Computed values

- Na3Dy4Cu24PdO32 [Imm2]: r²SCAN+U average volume per atom 10.8 Å³/atom
- Co3Si(110) slab [Fm-3m]: RPBE DFT-RPBE adsorption energy E_ads of O 0.06 eV, DFT-RPBE adsorption energy E_ads of N -0.27 eV, nitrogen adsorption energy minus oxygen adsorption energy calculated with the RPBE functional -0.33 eV
- TlGa3As4 [I-42m]: HSE06 hybrid DFT calculated E_gap 0.51 eV
- KAl(CN2)2 [P-4n2]: HSE06 hybrid DFT calculated E_gap 4.78 eV
- CaPtCu4 [P-6m2]: r2SCAN meta-GGA average volume per atom 15.4 Å³/atom
- La6GeTe7 [R3]: HSE06 hybrid DFT calculated smallest direct band-gap energy Eg,dir 0.87 eV
- ThRu2Si(010) slab [Cmcm]: RPBE DFT-RPBE adsorption energy E_ads of N -0.61 eV
- W2NiRu [Cmcm]: r2SCAN meta-GGA calculated E_gap 0.00 eV
- K2PtSb2 [Cmcm]: r²SCAN+rVV10, with faces that a learned potential relaxed and DFT didn't energy of formation of a 5 nm nanocrystal based on surface slabs optimised with an ML potential instead of DFT -0.451 eV atom⁻¹
- Zr5CSb3 [P63/mcm]: r2SCAN meta-GGA volumetric mass density 7.70 g/cm³, energy relative to competing phases -11 meV per atom, cohesive energy of the solid 5.74 eV atom⁻¹, N(EF) 0.69 per eV per atom
- Sc2Cr3O12 [R-3]: HSE06 hybrid DFT calculated E_gap 3.75 eV
- HfNi(210) slab [Pnma], non-spin-polarized: r2SCAN meta-GGA specific surface energy 1.97 J/m2
- NbTeBr [C2/m], (100) surface: r²SCAN+D4 ionization potential (IP) 5.03 eV
- SrRu2Si2 [I4/mmm]: r2SCAN meta-GGA magnetic moment per atom 0.00 μ_B/atom
- Sr3GeO(10-11) slab [P63/mmc]: r2SCAN meta-GGA (remark: may be polar) specific surface energy 0.65 J/m2
- Na2CaMn2GeV2O12 [I41/acd]: HSE06 hybrid DFT calculated smallest direct band-gap energy Eg,dir 2.81 eV
- Cs5Ge3(110) slab [P1]: r2SCAN meta-GGA specific surface energy 0.10 J/m2
- Ba3Si4Se [Pnma], gap: HSE06, wavelength: 589, thickness: 500: an independent-particle absorption spectrum (r²SCAN, shifted to HSE06's gap) calculated blueshift of the optical absorption onset from the electronic band gap 0.12 eV, index of refraction at 589 nm 4.02, birefringence at a wavelength of 589 nm 0.811
- CoPtP(101) slab [P4/nmm], non-spin-polarized: r2SCAN meta-GGA specific surface energy 1.36 J/m2
- Zr2W3Si [P63/mmc], (11-20) surface: r2SCAN meta-GGA specific surface energy 2.64 J/m2
- AgAlS2 [Pna21], no spin: r²SCAN+rVV10 volumetric mass density 3.93 g/cm³, cohesive energy of the solid 4.16 eV atom⁻¹ [measured: AgAlS2 (chalcopyrite, I-42d): density = 3.94 g/cm³]
- ScTi15O32 [I-4m2]: r2SCAN meta-GGA E_form -3.30 eV atom⁻¹
- BaB2O4 [C2/c]: r²SCAN+rVV10 modulus of elasticity in shear 28 GPa, modulus of elasticity 74 GPa [measured: BaB2O4 (β, R3): Young's modulus = 30 GPa; BaB2O4 (phase not stated): shear modulus = 11 GPa]
- Hg3SeS2 [Cc], start: HSE06: G₀W₀@HSE06 minimum direct G0W0 band gap (HSE06 starting point) 0.24 eV, Eg^dir − Eg (HSE06+G0W0) 0.00 eV